Simulation summary

tetragonal Ti6CoAu intermetallic in #139 was studied in DFT-PBEsol, where its minimum optical phonon frequency ω_min at the Γ point (imaginary modes negative) equals 94.81 1/cm.

Within r2SCAN+D3(BJ), orthorhombic Cu2Te (copper telluride) in #63 ((010) in-plane biaxial strain of -2%) is found to have a largest Te–ligand distance in the first coordination shell of 2.544 Å and a perpendicular strain ε⊥ along the (010) normal of 2.313 %.

Within DFT (LDA), tetragonal CeCoSb2 (cerium cobalt antimonide) in #129 (↑↑↓↓ spin order) is found to have a largest on-site spin moment of 0.590 μ_B and an energy relative to the state initialized with parallel spins of 45.07 meV per Co atom.

rhombohedral F6 Ge1 Mo1 in #148 was studied in DFT-PBEsol, where its transverse acoustic velocity vT in polycrystalline form equals 1.748 km/s and its Debye temperature from elastic constants equals 225.9 K.

In experiments on UAsSe (P4/nmm), the band gap is 0 eV (PbFCl type, metallic, no gap). UAsSe in P4/nmm was studied in TASK, where its theoretical Eg equals 0.00 eV.

Within DFT (r2SCAN), orthorhombic OsNi4 intermetallic in #71 is found to have an enthalpy of formation of 0.11 eV per atom.

Within rev-vdW-DF2, tetragonal TiGe (titanium germanide) in #123 is found to have a N(E) within ~0.2 eV of EF of 0.585 states/eV per atom and a Fermi-surface average of vF of 4.196 10⁵ m/s.

In2AlPAs2 in Pm was studied in DFT (r2SCAN), where its harmonic mean of the directional hole effective masses equals 0.159 m_e.

monoclinic ordered MoReS0.5Se3.5 in #8 was studied in rev-vdW-DF2, where its enthalpy of formation equals -0.47 eV per atom.

cubic TiPdPb intermetallic in #216 was studied in EAM (force field), where its minimum optical phonon frequency ω_min at the Γ point (imaginary modes negative) equals 125.1 1/cm.

Within DFT (LDA), orthorhombic NaFeF3 (sodium iron fluoride) in #63 (uniaxially strained by +2% along [010], zero transverse strain) is found to have a net magnetic moment μ of 0.80 μ_B/atom.

When CdSnP2 (chalcopyrite, I-42d) is measured, the refractive index is 3.1 (at 1600 nm). tetragonal CdSnP2 (cadmium tin phosphide) in #115 was studied in DFT-PBEsol, where its minimum optical phonon frequency ω_min at the Γ point (imaginary modes negative) equals 55.97 1/cm, its 589 nm reflectivity equals 32.54 %, its refractive index at 589 nm equals 3.455, its optical constant k at λ = 589 nm equals 0.800, its refractive index at 193 nm equals 1.178 and its optical constant k at λ = 193 nm equals 2.505.

Within DFT-PBEsol, rhombohedral Cd5 Se2 Te5 Zn2 in #160 (uniaxially strained by +2.4% along [0001], zero transverse strain) is found to have an energy relative to the unstrained structure of 3.875 meV/atom and a uniaxial stress (tension positive) of 1.855 GPa.

Experiment gives unstrained Cu2O (cuprite, Pn-3m) a band gap of 2.1 eV. Cu2O in Pn-3m (+2.25% shear strain between [110] and [001]) was studied in DD-r2SCANH, where its theoretical Eg equals 1.77 eV.

tetragonal ZrMnRh2 intermetallic in #123 was studied in HLE17, where its net magnetic moment μ equals 0.00 μ_B/atom.

monoclinic As3 Sb1 Se6 in #11 (-1.6% [100] uniaxial strain) was studied in PET-OMAD-S+D3(BJ) (machine-learned potential), where its mean atomic volume equals 22.6 Å^3/atom.